Relaxed structures from a DFT study of the aqueous equilibrium [ReO3(OH)(H2O)] + C2H4O2 ⇌ [ReO3(C2H4O2)(OH)] + H2O; ligand, in any protonation state: acetate

They can include metastable forms and fragments. Learned potentials proposed many of the starting structures.

A dissolved species (2 C, 5 H, 6 O and 1 Re atoms, singlet), relaxed in B3LYP-D4 in a continuum of water:
14
pbc="F F F"
Re 0.627 1.639 0.068
O -0.8 0.273 -0.857
C -0.924 -0.435 0.198
C -1.798 -1.63 0.268
O -0.204 -0.044 1.177
H -2.646 -1.526 -0.421
H -1.193 -2.497 -0.05
H -2.135 -1.799 1.298
O -0.602 2.712 0.579
O 1.897 1.861 1.196
O 1.151 2.26 -1.441
O 1.833 -0.24 -0.57
H 2.587 -0.418 0.018
H 2.207 -0.156 -1.464

A dissolved species (2 C, 5 H, 6 O and 1 Re atoms, singlet), relaxed in B3LYP-D4 in a continuum of water:
14
pbc="F F F"
Re -1.036 -0.77 -1.674
O 0.496 0.694 2.472
C 0.48 0.404 1.182
C 1.761 0.684 0.469
O -0.543 -0.035 0.654
H 1.676 1.687 0.018
H 1.905 -0.041 -0.34
H 2.609 0.682 1.164
O -2.617 -0.836 -0.657
O 0.207 -1.88 -1.267
O -1.671 -1.323 -3.162
O -0.379 0.78 -2.002
H -0.38 0.517 2.87
H -2.51 -0.562 0.274

A dissolved species (2 C, 3 H, 5 O and 1 Re atoms, singlet), relaxed in B3LYP-D4 in a continuum of water:
11
pbc="F F F"
Re -0.182 1.969 -0.029
O 0.568 0.221 -0.779
C 0.007 -0.602 0.07
C 0.233 -2.059 -0.029
O -0.705 -0.025 0.927
H 1.31 -2.254 0.098
H -0.045 -2.394 -1.041
H -0.348 -2.591 0.732
O -1.841 2.317 -0.213
O 0.643 2.875 -1.218
O 0.36 2.542 1.482

A dissolved species (2 C, 5 H, 6 O and 1 Re atoms, singlet), relaxed in B3LYP-D4 in a continuum of water:
14
pbc="F F F"
Re 1.117 0.818 -1.084
O -0.886 0.028 -0.781
C -0.488 -0.919 -0.02
C -1.417 -1.889 0.605
O 0.771 -0.931 0.184
H -0.909 -2.845 0.786
H -1.723 -1.467 1.578
H -2.313 -2.02 -0.015
O 0.532 2.303 -1.705
O 1.406 -0.145 -2.466
O 2.669 1.103 -0.415
O 0.378 1.63 0.956
H -0.245 2.373 0.871
H 1.109 1.96 1.506

A dissolved species with 12 outer waters (2 C, 29 H, 18 O and 1 Re atoms, singlet), relaxed in B3LYP-D4 in a continuum of water:
50
pbc="F F F"
Re 1.794 1.775 -1.417
O 2.146 0.188 2.818
C 2.58 0.455 1.61
C 4.057 0.636 1.464
O 1.78 0.547 0.671
H 4.574 0.516 2.423
H 4.247 1.64 1.054
H 4.436 -0.093 0.733
O 0.156 0.934 -1.344
O 3.176 0.778 -1.684
O 1.594 2.614 -2.898
O 2.105 3.017 -0.265
H 1.11 0.152 2.822
H -0.272 0.33 -0.584
O -3.427 0.663 -0.232
H -2.975 1.55 -0.248
H -4.106 0.719 0.458
O -1.054 -0.535 0.27
H -0.981 -1.435 -0.15
H -1.987 -0.228 0.129
O -0.597 -1.702 4.834
H -1.021 -2.54 4.593
H 0.372 -1.898 4.844
O -0.148 -1.171 -3.247
H -0.083 -0.372 -2.686
H -0.96 -1.025 -3.797
O -0.41 0.138 2.843
H -0.623 -0.534 3.54
H -0.682 -0.239 1.972
O -4.333 -0.16 -2.708
H -4.016 0.132 -1.819
H -4.901 -0.925 -2.532
O -1.899 2.89 -0.38
H -1.285 2.492 -1.022
H -1.37 2.899 0.455
O -2.45 -0.693 -4.63
H -3.136 -0.527 -3.935
H -2.776 -1.459 -5.127
O -0.682 -2.813 -1.119
H -0.513 -2.323 -1.964
H -1.474 -3.345 -1.285
O 2.165 -1.971 4.771
H 2.497 -2.817 4.435
H 2.388 -1.321 4.078
O -0.255 2.838 1.852
H 0.598 2.798 1.389
H -0.339 1.967 2.29
O 2.535 -1.004 -4.066
H 2.87 -0.444 -3.345
H 1.577 -1.094 -3.864

A dissolved species with 12 outer waters (2 C, 29 H, 18 O and 1 Re atoms, singlet), relaxed in B3LYP-D4 in a continuum of water:
50
pbc="F F F"
Re 0.298 3.069 1.228
O -0.918 2.036 -0.295
C -1.615 1.391 0.56
C -2.687 0.448 0.162
O -1.293 1.605 1.774
H -3.289 0.887 -0.646
H -2.201 -0.457 -0.236
H -3.312 0.182 1.022
O -0.927 4.269 1.282
O 0.991 3.132 2.798
O 1.432 3.704 0.105
O 1.286 1.186 1.022
H 1.286 0.517 1.793
H 1.342 0.704 0.14
O 1.277 1.451 -3.386
H 1.654 2.333 -3.159
H 0.297 1.586 -3.376
O 0.129 -4.479 -2.012
H -0.16 -4.869 -1.15
H 1.081 -4.65 -2.06
O -0.854 -5.277 0.436
H -0.801 -4.39 0.864
H -0.285 -5.852 0.97
O 2.254 3.934 -2.612
H 2.026 3.927 -1.661
H 3.22 4.007 -2.635
O -0.567 -1.911 -1.312
H -0.233 -2.781 -1.64
H 0.203 -1.293 -1.329
O 1.506 -0.106 -1.248
H 1.463 0.486 -2.059
H 2.37 -0.544 -1.288
O -1.359 -0.822 3.334
H -1.509 0.044 2.911
H -1.296 -1.454 2.583
O -2.332 -0.867 -3.127
H -2.161 -1.298 -3.977
H -1.701 -1.291 -2.491
O -0.664 -2.642 1.32
H -0.671 -2.298 0.389
H 0.261 -2.553 1.6
O 2.28 1.504 4.769
H 3.242 1.626 4.778
H 1.944 2.201 4.171
O -1.441 1.752 -3.08
H -1.341 1.915 -2.121
H -1.788 0.829 -3.133
O 1.378 -0.438 3.021
H 1.742 0.152 3.722
H 0.44 -0.603 3.277

A dissolved species with 12 outer waters (2 C, 29 H, 18 O and 1 Re atoms, singlet), relaxed in B3LYP-D4 in a continuum of water:
50
pbc="F F F"
Re -0.574 3.005 2.456
O -1.641 2.021 0.82
C -1.917 0.968 1.497
C -2.647 -0.175 0.899
O -1.479 0.976 2.688
H -3.383 0.183 0.167
H -1.907 -0.793 0.365
H -3.119 -0.785 1.677
O -2.054 3.66 3.028
O 0.401 2.879 3.86
O 0.075 4.247 1.469
O 0.89 1.632 1.569
H 1.824 1.713 1.955
H 0.982 1.618 0.571
O 3.367 -0.976 3.133
H 4.034 -1.485 2.647
H 2.508 -1.182 2.688
O 1.032 1.396 -1.05
H 0.158 1.66 -1.444
H 1.68 1.494 -1.786
O 1.25 -1.307 -0.846
H 2.193 -1.489 -0.977
H 1.156 -0.318 -0.906
O -1.142 -3.066 2.082
H -0.427 -2.387 2.151
H -0.785 -3.852 2.523
O 0.714 -0.942 -3.72
H 0.861 -1.272 -2.812
H -0.225 -0.644 -3.711
O -3.02 -2.166 -2.053
H -2.261 -2.519 -1.515
H -3.652 -1.824 -1.403
O 2.375 1.267 -3.45
H 1.818 0.471 -3.64
H 3.291 0.954 -3.506
O -0.883 -3.14 -0.704
H -1.026 -3.186 0.27
H -0.134 -2.516 -0.808
O 0.905 -1.232 1.92
H 1.061 -1.359 0.955
H 0.697 -0.278 1.982
O -1.39 2.103 -2
H -1.772 2.045 -1.104
H -1.696 1.303 -2.49
O 3.287 1.692 2.588
H 3.959 1.925 1.928
H 3.432 0.73 2.785
O -1.949 -0.143 -3.483
H -2.39 -0.879 -2.976
H -2.477 -0.026 -4.288
